[PBE] Pd3Fe (space group C2/m): average Pd-site bond length (12 nearest neighbors) = 2.755 Å
[PBEsol] PdFe2 (space group C2/m) (remark: not the ground state): average Pd-site bond length (12 nearest neighbors) = 2.650 Å
[PBEsol] Fe3CoPd3 (space group Cm): average Pd-site bond length (12 nearest neighbors) = 2.642 Å
[PBEsol] MnFe4Pd5 (space group P2/m): average Pd-site bond length (12 nearest neighbors) = 2.667 Å
[LDA] Mo3Mn3IrPd (space group Pm): average Pd-site bond length (12 nearest neighbors) = 2.675 Å
[PBE] MnFe4Pd11 (space group Cm): average Pd-site bond length (12 nearest neighbors) = 2.749 Å
[PBE] PdPtNi2 (space group P2/m): average Pd-site bond length (12 nearest neighbors) = 2.670 Å